According to ωB97M-V//ωB97X-D3(BJ), the homogeneous gas-phase protolytic reaction between Rh(NH2)2Cl and NH3 producing Rh(NH2)3 and HCl (remark: this method missed its lab check on activation energies; DFT didn't confirm the whole path; the saddle lies below the separated products; part of the path wasn't followed, so the barrier may be higher) has an enthalpy barrier at 298 K for the singlet channel relative to the free reactants of 44.6 kJ mol⁻¹.